tetragonal barium tungstate, (001) surface plane, 6.3 Å thick layer
functional: HSE06@PBE
theoretical energy gap: 6.5 eV

monoclinic chromium diphosphide (CrP₂) [C2/m, no. 12]
functional: DFT-HSE06
theoretical energy gap: 0.0 eV

Pb8Se3Te5 [P2/m]
functional: vdW-DF3-opt1
theoretical energy gap: 0.4 eV

tetragonal As₄CaCo₄La [P4/mmm, no. 123]
functional: DFT-r2SCAN
theoretical energy gap: 0.0 eV